With GGA-PBEsol, we obtain for ordered Mg0.5Zn0.5PbAs2 (space group I-4, No. 82) (-1.2% [100] uniaxial strain) a volume of 28 Å³ per atom. Calculations on Ir2B3 (space group P63/mmc, No. 194) with HSE06 hybrid DFT yield a volume of 10 Å³ per atom.